DFT results

compound	symmetry	functional	result
LaSn	Cmcm	DFT-r2SCAN	1D u_rms(La) at 298 K 0.092 Å; 1D u_rms(Sn) at 298 K 0.098 Å
TlCdCl3	Pnma	r2SCAN+rVV10	1D u_rms(Tl) at 298 K 0.168 Å; 1D u_rms(Cd) at 298 K 0.135 Å; 1D u_rms(Cl) at 298 K 0.140 Å
CuIn5Te8	P-42m	r2SCAN+rVV10	1D u_rms(Cu) at 298 K 0.156 Å; 1D u_rms(In) at 298 K 0.129 Å; 1D u_rms(Te) at 298 K 0.127 Å
NaBaCe2(CO3)4F	P63/mmc	r2SCAN+U	1D u_rms(Na) at 298 K 0.143 Å; 1D u_rms(Ba) at 298 K 0.098 Å; 1D u_rms(Ce) at 298 K 0.078 Å; 1D u_rms(C) at 298 K 0.087 Å; 1D u_rms(O) at 298 K 0.114 Å; 1D u_rms(F) at 298 K 0.207 Å
Fe3Al2Si3O12	Cc	r2SCAN+U	1D u_rms(Fe) at 298 K 0.086 Å; 1D u_rms(Al) at 298 K 0.059 Å; 1D u_rms(Si) at 298 K 0.055 Å; 1D u_rms(O) at 298 K 0.071 Å
alpha-Na2PtO3	C2/c	DFT-r2SCAN	1D u_rms(Na) at 298 K 0.095 Å; 1D u_rms(Pt) at 298 K 0.056 Å; 1D u_rms(O) at 298 K 0.074 Å
ordered Ba0.25Sr0.75ZrO3	Pm	DFT-r2SCAN	1D u_rms(Ba) at 298 K 0.077 Å; 1D u_rms(Sr) at 298 K 0.092 Å; 1D u_rms(Zr) at 298 K 0.058 Å; 1D u_rms(O) at 298 K 0.093 Å
Sc2(SeO3)(SeO4)(TeO3)	P21/c	DFT-r2SCAN	1D u_rms(Sc) at 298 K 0.090 Å; 1D u_rms(Te) at 298 K 0.086 Å; 1D u_rms(Se) at 298 K 0.091 Å; 1D u_rms(O) at 298 K 0.122 Å
RbF	Pm-3m	DFT-r2SCAN	1D u_rms(Rb) at 298 K 0.145 Å; 1D u_rms(F) at 298 K 0.142 Å
Ti2VC2	C2/m	DFT-r2SCAN	1D u_rms(Ti) at 298 K 0.054 Å; 1D u_rms(V) at 298 K 0.058 Å; 1D u_rms(C) at 298 K 0.060 Å
Hf6Pd7Al16	Fm-3m	DFT-r2SCAN	1D u_rms(Hf) at 298 K 0.070 Å; 1D u_rms(Pd) at 298 K 0.072 Å; 1D u_rms(Al) at 298 K 0.074 Å
FeVMoO7	P-1	r2SCAN+U	1D u_rms(Fe) at 298 K 0.084 Å; 1D u_rms(V) at 298 K 0.079 Å; 1D u_rms(Mo) at 298 K 0.094 Å; 1D u_rms(O) at 298 K 0.129 Å
MgAl2Cl8	C2/c	r2SCAN+rVV10	1D u_rms(Mg) at 298 K 0.154 Å; 1D u_rms(Al) at 298 K 0.151 Å; 1D u_rms(Cl) at 298 K 0.171 Å
NaCaAsO4	Pnma	DFT-r2SCAN	1D u_rms(Na) at 298 K 0.116 Å; 1D u_rms(Ca) at 298 K 0.085 Å; 1D u_rms(As) at 298 K 0.077 Å; 1D u_rms(O) at 298 K 0.099 Å
PrInO3 perovskite	-	DFT-r2SCAN	1D u_rms(Pr) at 298 K 0.074 Å; 1D u_rms(In) at 298 K 0.063 Å; 1D u_rms(O) at 298 K 0.088 Å
OsGa3	P42/mnm	DFT-r2SCAN	1D u_rms(Os) at 298 K 0.053 Å; 1D u_rms(Ga) at 298 K 0.087 Å